Computed values

Within r²SCAN+rVV10, MgCr2Cl6 (C2/m) is found to have an average distance from the Cr site to its 6 nearest neighbors of 2.508 Å.
Within r2SCAN, HfCr3C2N2 (C2/m) is found to have an average distance from the Cr site to its 6 nearest neighbors of 2.084 Å.